Simulation summary

According to LDA, Cs₂SeF₂Cl₄ [#139] (+2.25% axial strain along [110] at fixed cross-section) has a total energy per atom referenced to zero strain of 1.431 meV atom⁻¹ and a σ_uniaxial (tensile > 0) of 0.799 GPa.
At the MS1 level, high-pressure clinoenstatite (MgSiO3) [C2/c] (-2.25% biaxial strain in the (001) plane) shows a total energy per atom referenced to zero strain of 8.046 meV atom⁻¹ and a mean in-plane stress σ∥ (positive = tensile) of -5.633 GPa.